Simulation summary

the gas-phase protolysis Ru(EtCp)(dmpd) + N2H4 → Ru(NH2NH)(dmpd) + EtCpH, EtCpH: 1-ethylcyclopentadiene, dmpd: 2,4-dimethylpentadienyl
functional: ωB97X-D3(BJ)
298 K reaction entropy at 1 bar: 32.0 J/(mol K)
ΔZPVE from reactants to products: -4.3 kJ/mol

the gas-phase ligand exchange Ru(dmpd)2 + AlH3 → RuH(dmpd) + AlH2(dmpd), dmpd: 2,4-dimethylpentadienyl
functional: ωB97X-D3(BJ)
298 K reaction entropy at 1 bar: 75.9 J/(mol K)
ΔZPVE from reactants to products: -3.1 kJ/mol